DFT results

formula  symmetry  functional  result
hexagonal LaIr2Al3  P6/mmm  DFT (r2SCAN)  hyperbolic window width 0.00 eV; average imaginary part of the interband relative permittivity (800–2500 nm) 34
monoclinic K3HoBi2Se6  C2/m  r2SCAN+rVV10  a-axis electron effective mass 0.34 m_0; me*[010] 0.35 m_0; me* (⊥ ab) 9.2 m_0